Task: estimate the HSE06 on r²SCAN geometries result for a hydroxyl's O at interstitial H (charge +1) in amorphous In-Ga-Zn oxide (In:Ga:Zn = 1:1:4) (remark: such values missed their lab check; a learned potential made the glass; most sites include a lasting rearrangement of the glass).
Answer: average magnitude of C_Q = e²qQ/h for ¹⁷O across 23 sites 5.18 MHz, smallest absolute ¹⁷O quadrupole coupling constant C_Q among 23 sites 3.93 MHz, unsigned ¹⁷O QCC (C_Q), max. over 23 sites 7.51 MHz, 1σ scatter of absolute ¹⁷O C_Q values over 23 sites 0.94 MHz, site-averaged magnitude of C_Q for ¹⁷O coordinated to 1 Ga and 2 Zn (4 sites) 5.09 MHz and site-averaged magnitude of C_Q for ¹⁷O coordinated to 1 In and 2 Zn (6 sites) 4.67 MHz

Task: estimate the HSE06 on r²SCAN geometries result for the O atom (of those within 4 Å) whose 1s level changes most at an O vacancy (charge +2) in amorphous In2O3 (remark: such values missed their lab check; a learned potential made the glass; some sites aren't minima in HSE06; some sites include a lasting rearrangement of the glass).
Answer: average magnitude of C_Q = e²qQ/h for ¹⁷O across 29 sites 4.02 MHz, smallest absolute ¹⁷O quadrupole coupling constant C_Q among 29 sites 0.81 MHz, unsigned ¹⁷O QCC (C_Q), max. over 29 sites 6.81 MHz, 1σ scatter of absolute ¹⁷O C_Q values over 29 sites 1.71 MHz, average of abs(C_Q) for oxygen-17 over the 17 sites where it is bound to 3 In 5.09 MHz and average of abs(C_Q) for oxygen-17 over the 11 sites where it is bound to 4 In 2.53 MHz